Computed values

formula	functional	remark	nearest-neighbour distance to Mo at the saddle point for the most facile hop [angstrom]	adatom height at the transition state of the easiest hop, relative to the clean surface's outermost atom [angstrom]	QTAIM (Bader) charge at the saddle point of the lowest-barrier hop [e]	magnitude of the adatom's Hirshfeld spin moment at the transition state of the lowest-barrier hop [μ_B]
lone Cu adatom on the Bi-alloyed Mo(110) surface, with Bi in 25% of top-layer sites	r2SCAN+rVV10	the added element's arrangement is assumed	2.40	1.39	-0.09	0.00